Computed values

- gaseous GaMe(OH)2, name: dihydroxo(methyl)gallium: ωB97M-V//ωB97X-D3(BJ) ΔE for cation relaxation from the neutral equilibrium structure -0.92 eV
- bare TiN(100), reaction C6H6 → C6H5* + H* (by C-H scission, with the H going to the surface's N), 1.16 nm² cell, gas at 10 Pa: transition-state theory on rev-vdW-DF2//r2SCAN+rVV10 (remark: this method missed its lab check on sticking probabilities; its electronic state is in doubt; with estimated vibrations) base-10 logarithm of the unimolecular rate constant from the adsorbed state in s⁻¹ at 250 °C -0.2
- Mo(NH₂)Br* + H* → Mo(NH₂)* + HBr* on the Mo/N-terminated β-Mo₂N(001) surface: harmonic transition-state theory on optB88-vdW//rev-vdW-DF2 (remark: the same calculation in rev-vdW-DF2 missed its lab check on barriers; the program warned about an electronic state; the saddle is only one stage's, and another may be higher; DFT didn't follow the whole path) log10 of the forward rate constant in s⁻¹ at 200 °C, per site at unit coverages -15.1, log10 of the forward rate constant in s⁻¹ at 300 °C, per site at unit coverages -9.9, log10 of the forward rate constant in s⁻¹ at 400 °C, per site at unit coverages -6.3
- amorphous Ga-Zn oxide (Ga:Zn = 1:1), 13 non-hydroxyl O atoms (those within 4 Å of the defect) at interstitial H (charge -1; as a hydroxyl; nearest metals Ga at 2.2 Å, Ga at 2.4 Å, Zn at 2.4 Å, Zn at 2.6 Å and Zn at 2.7 Å): r2SCAN meta-GGA (remark: not checked against measurements; a learned potential made the glass; metals trap two of the electrons, and in HSE06 such forms are almost never as stable as charge +1; includes a lasting rearrangement of the glass; without the cell's charged background, about 0.2 eV higher per unit of positive charge) mean O 1s ΔBE (initial state, same atoms, defective minus defect-free) -0.16 eV
- CH₃NH(ads) → CH₃(ads) + NH(ads) on ε-TaN(101̄1) (N termination): harmonic transition-state theory on RPBE//rev-vdW-DF2 log10 k_f(200 °C) in s⁻¹ -0.7, log10 k_f(300 °C) in s⁻¹ 1.7, log10 k_f(400 °C) in s⁻¹ 3.4, log10 of the reverse rate coefficient in s⁻¹ per surface site at 300 °C, for unit coverages of the reacting species -8.5
- interstitial H in amorphous In-Ga-Zn oxide (In:Ga:Zn = 1:2:1), charge +1, as a hydroxyl whose O is bonded to Ga at 1.87 Å, Zn at 1.98 Å, with the next O 1.69 Å from H: r2SCAN meta-GGA (remark: a learned potential made the glass; this method's wavenumbers just missed their lab check) O-H stretching mode frequency (harmonic) 3256 cm^-1, r(O–H) 0.987 Å, net atomic charge of H from Bader analysis 0.61 e
- an extra Cu atom in organosilicate glass (SiCOH) with CH2 as a quarter of its bridges, charge 0, mean over cells' lowest sites: PBEsol on r2SCAN geometries (remark: not checked against measurements; the glass is a bond-switching model) dissolution energy relative to bulk Cu 3.39 eV, solution energy relative to an isolated Cu atom -0.68 eV
- a-InGaZnO₄ obtained at a quenching rate of 3 K ps⁻¹, O atom (bonded to 1 In, 1 Ga and 1 Zn at 1.86 to 2.05 Å), pristine, quenched model 5: HSE06 on r2SCAN geometries (remark: such values missed their lab check; a learned potential made the glass) ¹⁷O QCC (C_Q) 4.75 MHz
- a-InGaZnO (In:Ga:Zn = 3:1:2), O atom (bonded to 1 In, 1 Ga and 1 Zn; 3.79 Å from the defect) at an O vacancy holding one H (charge +1; as H on metal; the missing O was bonded to 1 In and 3 Zn; nearest metals Zn at 2.0 Å, In at 2.1 Å, Zn at 2.4 Å, Zn at 2.5 Å and Zn at 3.4 Å): HSE06 on r2SCAN geometries (remark: such values missed their lab check; a learned potential made the glass) ¹⁷O QCC (C_Q) 4.90 MHz
- an adlayer of (CH3)3CN on Mo(110), 1.12 nm² cell: RPBE//rev-vdW-DF2 (remark: not checked against measurements) adsorbate formation energy, averaged over all adsorbates at 0.9/nm², with respect to CH₄(g), NH₃(g) and H₂(g) 2.51 eV, adsorbate formation energy, averaged over all adsorbates at 1.8/nm², with respect to CH₄(g), NH₃(g) and H₂(g) 2.55 eV, adsorbate formation energy, averaged over all adsorbates at 2.7/nm², with respect to CH₄(g), NH₃(g) and H₂(g) 2.73 eV, adsorbate formation energy, averaged over all adsorbates at 3.6/nm², with respect to CH₄(g), NH₃(g) and H₂(g) 3.05 eV
- atomic I on Ru(0001): RPBE//rev-vdW-DF2 (remark: the same calculation in rev-vdW-DF2 missed its lab check) adsorption energy ΔE_ads (exothermic negative) -2.98 eV, formation energy w.r.t. HI(g) + H₂(g) -1.94 eV
- a shorted capacitor of polar (Pca21) Hf0.5Zr0.5O2 (001) between O-ended RuO2(100) electrodes, 8 cation planes thick, ordered alloy, rutile RuO2 strained to fit the film, abrupt single-domain model, polarization counted from cubic fluorite, polarized from bottom to top, with one O moved from the film's outermost layer into the electrode at the bottom interface, one per 79 Å², neutral cell, planes counted from the interface that the polarization points away from: r2SCAN+rVV10 (remark: not checked against measurements; the film became distorted at an interface) defect-induced band shift in cation layer 7 with respect to the Fermi level -0.15 eV, defect-induced band shift in cation layer 8 with respect to the Fermi level -0.07 eV
- MoSSe/WSe₂ bilayer (AbA CaC stacking, top layer ordered S-Mo-Se from the interface outward), sites labeled bottom to top, uppercase for anions and lowercase for cations, strained to the same lattice parameter: optB86b-vdW (remark: not checked against measurements) valence band maximum with respect to the top-surface vacuum level -4.565 eV, CBM energy referenced to the top-surface vacuum level -3.956 eV
- silanol-terminated SiO₂ (α-cristobalite, (101) face) with 4.9 single ≡Si–OH sites per nm², C atom (in C8H13HfO; bonded to 3 H and Hf) of the adsorbed product of the step O-H* + Hf(MeCp)2Me(OMe) → O-Hf(MeCp)Me(OMe)* + MeCpH, surface coverage 0.61 nm⁻²: r2SCAN on r2SCAN+rVV10 geometries (remark: the product may have lower forms) ground-state q_Bader(C) -0.43 e, Q_Bader of C (final state, incl. core-hole charge) -1.25 e, increase in the adsorbate's Bader electron population with the core hole (an overestimate of the charge transfer) 0.09
- Si(001)-(2×1), bare except at the reaction site, reaction GeH3* → GeH2* + H* (decomposition of an adsorbed fragment; the group's H moves to a surface Si atom that is three or more bonds from its site, and its Ge atom bonds to a surface Si atom that is two bonds from its site) at the two atoms of one dimer (Si-GeH3 and Si-H), periodic surface cell, 2.36 nm²: r2SCAN+rVV10 (remark: not checked against measurements) ΔE_r to the product at the lowest-energy site found -1.05 eV
- CuAl2 [I4/mcm], free-standing 0.8 nm thick (100) film, 8 atomic layers, both faces Al-terminated and cut 1.09 Å above the next Al layer, with 3.5 F atoms/nm² adsorbed in an ordered layer on the top face, 300 K, current along [001], by projection on atomic spheres: r2SCAN meta-GGA fraction of the ballistic conductance carried by the adsorbed F atoms 1.2 %, fraction of the ballistic conductance carried by layer 1 from the top (Al) 9.3 %, fraction of the ballistic conductance carried by layer 2 from the top (Al) 9.5 %, fraction of the ballistic conductance carried by layer 3 from the top (Cu) 23.9 %, fraction of the ballistic conductance carried by layer 4 from the top (Al) 8.2 %, fraction of the ballistic conductance carried by layer 5 from the top (Al) 7.9 %